Calculated properties

With r²SCAN+rVV10, we obtain for the etch step (*NH)Si(CH3)3 + H2O(g) → *NH2 + Si(CH3)3(OH)(g) (H2O breaking the last Si-N back bond) on α-cristobalite SiO₂ cut along the (101) plane and hydroxylated to 4.9 Q³ Si–OH groups per nm² (1.63 nm² supercell) (remark: not checked against measurements) an energy of adsorption before reaction (negative = favourable) of -0.74 eV, a reaction energy from separated reactants to separated products of 0.07 eV, a reaction energy ΔE at the most favourable site found (isolated reactants to isolated products) of -0.17 eV and a reaction energy from separated reactants to adsorbed products of -0.61 eV. Calculations on the nitrogen-tin pair (NO–SnIn) in InGaZnO₄ (P2/m, #10) (In and O sites in an ordered cation arrangement, the In site with 6 O neighbours (mean distance 2.19 Å), the O site with 3 In + 1 Zn (mean distance 2.12 Å), net moment of 2 μB in charge state +2 and 1 μB in charge state +1, taking the metastable configuration of charge state +1) with hybrid DFT (HSE06) (remark: one charge is never the lowest (negative U); the pair isn't bound at some charges; such values missed their lab check) yield a PL FWHM (0 K, electron capture, initial charge +2) of 0.47 eV. Calculations on the etch step (*Ge)2(*GeH)Si(OH) + HBr(g) → (*Ge)(*GeH)SiBr(OH) + *GeH (HBr breaking the Si-Ge back bond) on Si₀.₅Ge₀.₅(100) with Si–OH and Ge–H on every dimer, alternating between the two sides of the row (cleavage of the 2.39 Å bond of the Si initially coordinated by O at 1.66 Å and Ge at 2.39, 2.39 and 2.46 Å, cell area 1.22 nm²) with HSE06-D3(BJ)//r²SCAN+rVV10 (remark: r2SCAN+rVV10 missed its lab check on barriers; one random arrangement of the alloy) yield a ΔE‡ relative to the adsorbed reactants of 0.85 eV, a transition-state energy relative to the separated reactants of 0.33 eV, an Ea,rev of 0.55 eV and an effective barrier (largest energy rise from an earlier to a later state along the pathway) of 0.85 eV. Calculations on a nitrogen-on-oxygen substitution (NO) in m-HfO₂ (threefold O site, charge +4, 1 unpaired electron(s), N relaxed off-site into an interstitial-plus-vacancy-like configuration) with DFT (r2SCAN) yield an on-site force constant of N along the softest direction of 7.0 eV/Å², an on-site force constant of N along the intermediate principal axis of 29.4 eV/Å² and an on-site IFC of N (stiffest axis) of 37.7 eV/Å². With RPBE//rev-vdW-DF2, we obtain for Ir(CH₂CHCH₂)₂(CH₂CHCH)* → Ir(CH₂CHCH₂)₂* + CH₂CHCH* on Ir(100) an activation barrier relative to the adsorbed reactant of 0.27 eV. Calculations on S on Si's site near the interface of pseudomorphic Si0.75Ge0.25 on Si(001) (2.1 Å inside the Si₀.₇₅Ge₀.₂₅ layer from interface no. 1, 4-fold Si coordination) with DFT (r2SCAN) (remark: one site in one model; shallow levels aren't counted) yield a charge state with minimum formation energy at the Si₀.₇₅Ge₀.₂₅ VBM of 2 e and a charge state with the lowest formation energy for EF at the CBM of Si₀.₇₅Ge₀.₂₅ of 0.00 e. With HSE06 on r²SCAN geometries, we obtain for an O atom (bonded to 2 Ga and 1 Zn; to 3 Ga and 1 Zn without the defect; 2.79 Å from the defect) at an O vacancy with one H 3.9 Å away (charge -1; as H on metal; the missing O was bonded to 1 In and 2 Ga; the metals nearest to the vacant site are In at 1.4 Å, Ga at 1.7 Å, Zn at 2.2 Å, Ga at 2.8 Å and Zn at 3.6 Å) in a-InGaZnO (In:Ga:Zn = 1:2:1) (remark: such values missed their lab check; a learned potential made the glass; metals trap two of the electrons, and in HSE06 such forms are almost never as stable as charge +1) a ¹⁷O NMR quadrupolar coupling parameter C_Q of 4.72 MHz. With rev-vdW-DF2, we obtain for the reaction CO* → C* + O* on Al-terminated γ-TiAl(110) precovered with 17.5 Al per nm² (1.37 nm² cell) a C-O bond length in the transition state (breaking bond) of 1.82 Å, a ν‡ (magnitude of the imaginary frequency, fixed slab) of 393 1/cm, a net charge on the adsorbate at the saddle point (Bader partitioning) of -3.28 e and a ZPE correction to Ea,fwd of -0.03 eV. With RPBE//r²SCAN+rVV10, we obtain for the reaction Ga* + 3 F* + en(g) → Ga vacancy + GaF3(en)(g) (en = ethylenediamine) at a top Ga atom (originally bonded to 5 F) on GaF₃(01-12) at its fivefold site (surface unit cell of 2.01 nm²) (remark: not checked against measurements) an overall ΔE per removed atom of 0.85 eV. With rev-vdW-DF2, we obtain for the reaction Al(CH3CH(CH2)CH3)(EtCp)* → Al(EtCp)* + CH3CH(CH2)CH3* on Al-terminated RuAl(100) (remark: this method missed its lab check) an activation barrier relative to the adsorbed reactant of 0.83 eV. Calculations on HI* → H* + I* on RhAl(110) (Al/Rh-terminated) with 7.9 P/nm² preadsorbed (1.01 nm² surface supercell) with harmonic transition-state theory on optB88-vdW//rev-vdW-DF2 (remark: the same calculation in rev-vdW-DF2 missed its lab check on clean surfaces' barriers; the surface itself rearranges; the layer rearranges into a lower form than its reference; the layer has a lower arrangement that the search missed; the search may have missed a lower arrangement of the layer; the products may have a lower form, or attract; no saddle, as the path falls straight to the products; may be too fast, as any rise to the separated fragments isn't counted; a reactant or product has no intact minimum) yield a 300 °C reverse rate constant per site at unit coverages, log10(k/s⁻¹) of 9.0. Calculations on the decomposition of SiH₂Cl₂* to SiHCl₂* + H* over silicon-terminated tetragonal WSi₂(112) with preadsorbed oxygen (14.5 atoms/nm²) (1.24 nm² surface supercell) with harmonic transition-state theory on r²SCAN+rVV10//rev-vdW-DF2 (remark: the same calculation in rev-vdW-DF2 missed its lab check on clean surfaces' barriers; the surface itself rearranges; the layer rearranges into a higher form than its reference, and a lower one may exist; an adsorbed state may be short-lived; the layer rearranges into a lower form than its reference; the layer has a lower arrangement that the search missed; the barrier may be too high, as the path starts above the reactants' lowest state; may include a further rebuilding of the surface) yield a 300 °C reverse rate constant per site at unit coverages, log10(k/s⁻¹) of -6.2. Calculations on the gallium-vacancy pair (GaAs–VAs) in zincblende GaAs (charge state -1) with DFT (r2SCAN) (remark: such values missed their lab check, which had only other elements; one k-point can split like atoms by about 0.3 eV) yield an initial-state ΔBE(Ga 2p) vs. defect-free crystal (single atom at r = 3.8 Å from defect center) of 0.26 eV and an initial-state ΔBE(Ga 2p) vs. defect-free crystal (single atom at r = 4.1 Å from defect center) of -0.75 eV. With DFT (r2SCAN), we obtain for the fluorine-hydrogen pair (F_O–Hᵢ) in tetragonal SnO (charge +2, C1 symmetry, local vibrational mode: the 2nd highest of 3, a bend or wag of H across its bond to O) a KE(defect H)/KE(mode) of 0.98 and a tilt of the defect H atom's oscillation direction away from the c-axis of 81 degrees. Calculations on the protolytic cleavage of a ligand from SnCl₄ by HN(CH₃)₂ yielding Sn(N(CH₃)₂)Cl₃ and HCl in the gas phase with ωB97M-V//ωB97X-D3(BJ) yield a quantum tunnelling correction factor at 100 °C from the Eckart model for the highest transition state of 1, a quantum tunnelling correction factor at 200 °C from the Eckart model for the highest transition state of 1, a quantum tunnelling correction factor at 300 °C from the Eckart model for the highest transition state of 1 and a quantum tunnelling correction factor at 400 °C from the Eckart model for the highest transition state of 1. With optB88-vdW//rev-vdW-DF2, we obtain for the reaction Cu(acac)2(g) + CH3CH2OH(g) → Cu(s) + 2 Hacac(g) + CH3CHO(g) (Hacac: acetylacetone (enol), acac: acetylacetonate) (remark: this method missed its lab check, putting depositions too far uphill) an electronic energy of reaction of -0.23 eV, a Gibbs free energy change at 200 °C for gaseous reactants and products each at 1 bar of -1.18 eV, a Gibbs free energy change at 300 °C for gaseous reactants and products each at 1 bar of -1.34 eV and a Gibbs free energy change at 400 °C for gaseous reactants and products each at 1 bar of -1.51 eV. With RPBE ΔSCF on r²SCAN+rVV10 geometries, we obtain for a surface Al atom (bonded to 9 Al, and to Al of the adsorbate; 0.1 Å above the adsorbate-free surface's top heavy atom) beside the adsorbed product of the step AlMe3 → AlMe2* + Me* on bare Al(111) surface (surface coverage 0.91 nm⁻²) (remark: its lab check passed, but had no case like this; the product may have lower forms) an Al 2p3/2 BE (vs. EF, one-point calibration to experiment) of 72.50 eV and a ΔBE(Al 2p3/2) vs. the substrate peak of -0.15 eV. Calculations on an O atom (neighbours Zn at 1.99 Å (which has 4 O), Zn at 2.02 Å (3 O), In at 2.08 Å (4 O), Zn at 2.20 Å (4 O); 2.52 Å from the defect) at an O vacancy holding one H (charge +1; as H on metal; the missing O was bonded to 1 In and 3 Zn; nearest metals Zn at 1.7 Å, In at 1.9 Å, Zn at 2.2 Å, Zn at 2.7 Å and In at 3.3 Å) in amorphous In-Zn-O with In:Zn = 1:2 with HSE06 on r²SCAN geometries (remark: such values missed their lab check; a learned potential made the glass) yield a ¹⁷O NMR quadrupolar coupling parameter C_Q of -2.20 MHz and a quadrupolar asymmetry of 0.68. With rev-vdW-DF2, we obtain for HCOOH* → COOH* + H* on Mo(110) precovered with 1.7 C₆H₆/nm² (1.75 nm² surface supercell) (remark: this method missed its lab check on clean surfaces' barriers; the barrier may be too high, as the path starts above the reactants' lowest state) an activation barrier relative to the adsorbed reactant of 0.34 eV and a reverse activation energy relative to the separately adsorbed products of 0.83 eV. With r²SCAN-D4/SMD//B3LYP-D4, we obtain for SiGe etching by aqueous HF₂⁻ plus NH₄⁺ (cluster SiH₃-GeH₃, Si-Ge bond broken) (1 M pre-complexed etchant, +3 explicit H2O, associative route) (remark: this method missed its lab check) a Gibbs free energy of association of the separated reactants into the reactant complex at 25 °C of 28.5 kJ mol⁻¹, a Gibbs free energy of the first transition state (Si-F bond formation and 2 H transfers) relative to the separated reactants at 25 °C of 68.5 kJ mol⁻¹, a free energy of intermediate 1 (adduct) at 25 °C with respect to the separated reactants of 57.4 kJ mol⁻¹, a G_rel of intermediate 2 after bond scission and attachment of a new group to the center (25 °C, reference: separated reactants) of 78.6 kJ mol⁻¹, a G_rel of the 3rd TS (H transfer, T = 25 °C, zero at separated reactants) of 69.5 kJ mol⁻¹ and a product-complex free energy at 25 °C, referenced to the free reactants of -48.8 kJ mol⁻¹. With r²SCAN+rVV10, we obtain for a C atom (bonded to 3 H and Al; one of 3 alike) of intact adsorbed AlMe3 on amorphous Si3N4 with 4.3 F and 4.3 NH per nm² (coverage 0.86 per nm²) (remark: one small patch, and a learned potential made the glass; the surface is metastable, as it has a lower form) a min. C-H bond distance of 1.09 Å, a distance from C to its farthest bonded H neighbor of 1.10 Å, a C-Al bond distance of 1.98 Å and a vertical distance above the highest heavy atom of the adsorbate-free surface of 1.5 Å. Calculations on Ga on Mg's site next to N on O's site in MgO (Fm-3m) (charge +1, spin 1/2, about C2v symmetry, nucleus: N with 1 Ga at 1.99 Å and 5 Mg at 2.17 to 2.22 Å, part of the defect and with the most spin) with hybrid DFT (HSE06) yield a ¹⁴N Fermi contact hyperfine constant of 14.9 MHz, a ¹⁴N anisotropic hyperfine constant b (A∥ = a + 2b) of 36.1 MHz, a ¹⁴N quadrupole coupling constant e²qQ/h of 6.15 MHz, a η_EFG of 0.38, a site spin magnetisation (Voronoi-cell integration) of 0.786 electrons and a PAW-sphere s spin population of the atom of 0.016 electrons. Calculations on a Ga atom (bonded to 5 O at 1.85 to 2.07 Å) in amorphous In-Ga-O with In:Ga = 2:1 (pristine structure from quench run 5) with DFT (r2SCAN) (remark: such values missed their lab check; a learned potential made the glass) yield a NQCC C_Q for Ga-71 of 13.5 MHz and a quadrupolar asymmetry of 0.44. Calculations on the reaction SiCH2CHCH2* → CH2CHCH2* + Si* on Ni/Si-terminated NiSi(010) (axes b < a < c) with optB88-vdW//rev-vdW-DF2 (remark: not checked against measurements) yield a reaction energy for separately adsorbed reactants and products of -0.03 eV.